DFT results

According to HSE06, the Li interstitial in molybdenite (molybdenum(IV) sulfide) [P6₃/mmc] has a transition level above valence band (+1/0) of 1.36 eV and a transition level below conduction band (+1/0) of 0.09 eV.

According to HSE06, the P vacancy in orthorhombic Sr₃In₂P₄ [Pnnm] (site 4g at 0.24 0.57 0) has a transition level above valence band (+1/0) of 0.94 eV, a transition level below conduction band (+1/0) of 0.39 eV, a transition level above valence band (0/-1) of 1.10 eV and a transition level below conduction band (0/-1) of 0.23 eV.

At the HSE06 level, N at the O position in orthorhombic MgSiO₃ (magnesium metasilicate) [Pbca] (site 8c at 0.17 0.2 0.72) (remark: further charges may be stable) shows a transition level above valence band (0/-1) of 2.70 eV and a transition level below conduction band (0/-1) of 4.06 eV.

According to HSE06, Nb vacancy in NbI4 [Cmc21] (remark: further charges may be stable) has a transition level above valence band (+1/-1) of 0.57 eV and a transition level below conduction band (+1/-1) of 0.44 eV.

According to DD-RSH-CAM, the H interstitial in ilmenite-type magnesium metastannate has a transition level above valence band (+1/-1) of 5.71 eV and a transition level below conduction band (+1/-1) of 0.32 eV.

According to HSE06, Al on Li's site in Cs2LiAl3F12 [R-3m] (remark: further charges may be stable) has a transition level above valence band (+2/0) of 8.10 eV and a transition level below conduction band (+2/0) of 1.52 eV.

According to r²SCAN with HSE06 band edges, C vacancy in Mg2C [Fm-3m] (remark: further charges may be stable) has a transition level above valence band (+2/+1) of 1.33 eV, a transition level below conduction band (+2/+1) of 0.06 eV, a transition level above valence band (+1/0) of 1.38 eV and a transition level below conduction band (+1/0) of 0.02 eV.

At the HSE06 level, a pair made of Lu at the Hf position and N at the O position in monoclinic hafnium dioxide [P2₁/c] (remark: the host may rearrange around Lu_Hf–N_O(+3); the host may rearrange around Lu_Hf–N_O(+2)) shows a transition level above valence band (+3/+2) of 1.44 eV and a transition level below conduction band (+3/+2) of 4.24 eV.

According to DD-RSH-CAM, interstitial Mo in Si2(CN2)N2 [Aea2] has a transition level above valence band (+1/0) of 3.38 eV, a transition level below conduction band (+1/0) of 4.09 eV, a transition level above valence band (0/-1) of 4.50 eV and a transition level below conduction band (0/-1) of 2.97 eV.

At the r²SCAN with HSE06 band edges level, Al on Mg's site in CaMg3GeN4 [Cm] (site 2a at 0.79 0 0.15) shows a transition level above valence band (+1/0) of 2.30 eV and a transition level below conduction band (+1/0) of 0.02 eV.

According to r²SCAN with HSE06 band edges, Mg at the Cu position in rhombohedral Cu₃VTe₃S [R3m] (remark: further charges may be stable) has a transition level above valence band (+1/0) of 0.29 eV and a transition level below conduction band (+1/0) of 0.76 eV.

According to r²SCAN with HSE06 band edges, Al at the Be position in tetragonal HgBeSe₂ [I4̄2d] has a transition level above valence band (+1/0) of 1.85 eV and a transition level below conduction band (+1/0) of 0.01 eV.